Calculations on copper impurity atoms dissolved in ZrSi$_2$ (Cmcm, no. 63) (Δμ$_i$ ≤ 0 and vacancy E$_f$ ≥ 0 as the only bounds on the rich limits, no limits from other compounds) with RPBE on r²SCAN geometries (remark: not checked against measurements) yield an activation energy for interstitial diffusion at equilibrium under Zr-rich conditions, referenced to the most stable site of 3.54 eV and an activation energy for interstitial diffusion at equilibrium under Si-rich conditions, referenced to the most stable site of 2.72 eV. Calculations on cobalt impurity atoms dissolved in RuSi (Pm$\bar{3}$m, no. 221) (Δμ$_i$ ≤ 0 and vacancy E$_f$ ≥ 0 as the only bounds on the rich limits, no limits from other compounds) with r2SCAN (remark: not checked against measurements; a structure wasn't relaxed in its final electronic state) yield an activation energy for interstitial diffusion at equilibrium under Ru-rich conditions, referenced to the most stable site of 6.05 eV and an activation energy for interstitial diffusion at equilibrium under Si-rich conditions, referenced to the most stable site of 6.32 eV. Calculations on dissolved Zn in RhSi (Pnma) (rich limits set by the pure elements or spontaneous vacancies, ignoring other compounds) with RPBE on r²SCAN geometries (remark: not checked against measurements) yield an activation energy for interstitial diffusion at equilibrium under Rh-rich conditions, referenced to the most stable site of 2.94 eV and an activation energy for interstitial diffusion at equilibrium under Si-rich conditions, referenced to the most stable site of 2.35 eV. Calculations on dissolved Zn in Zr (P63/mmc) with optB86b-vdW on r²SCAN geometries (remark: the same calculation in r2SCAN missed its lab check; this route is in doubt) yield a Q$_{int}$ (equilibrium, from the most stable site) of 2.14 eV. With PBEsol on r²SCAN geometries, we obtain for platinum impurity atoms dissolved in Ni$_2$Si (Pnma, no. 62) (Δμ$_i$ ≤ 0 and vacancy E$_f$ ≥ 0 as the only bounds on the rich limits, no limits from other compounds) (remark: not checked against measurements; this route is in doubt) an activation energy for interstitial diffusion at equilibrium under Ni-rich conditions, referenced to the most stable site of 4.43 eV and an activation energy for interstitial diffusion at equilibrium under Si-rich conditions, referenced to the most stable site of 5.36 eV. Calculations on gold impurity atoms dissolved in V$_2$N (P$\bar{3}$1m, no. 162) (Δμ$_i$ ≤ 0 and vacancy E$_f$ ≥ 0 as the only bounds on the rich limits, no limits from other compounds) with RPBE on r²SCAN geometries (remark: not checked against measurements) yield an activation energy for interstitial diffusion at equilibrium under V-rich conditions, referenced to the most stable site of 4.07 eV and an activation energy for interstitial diffusion at equilibrium under N-rich conditions, referenced to the most stable site of 5.35 eV. With optB86b-vdW on r²SCAN geometries, we obtain for tin impurity atoms dissolved in TiN (Fm$\bar{3}$m, no. 225) (Δμ$_i$ ≤ 0 and vacancy E$_f$ ≥ 0 as the only bounds on the rich limits, no limits from other compounds) (remark: not checked against measurements) an activation energy for interstitial diffusion at equilibrium under Ti-rich conditions, referenced to the most stable site of 10.58 eV and an activation energy for interstitial diffusion at equilibrium under N-rich conditions, referenced to the most stable site of 13.10 eV. With RPBE on r²SCAN geometries, we obtain for vanadium impurity atoms dissolved in TiB$_2$ (P6/mmm, no. 191) (Δμ$_i$ ≤ 0 and vacancy E$_f$ ≥ 0 as the only bounds on the rich limits, no limits from other compounds) (remark: not checked against measurements; may not be converged with the cell's size; this route is in doubt) an activation energy for interstitial diffusion at equilibrium under Ti-rich conditions, referenced to the most stable site of 9.44 eV and an activation energy for interstitial diffusion at equilibrium under B-rich conditions, referenced to the most stable site of 12.55 eV.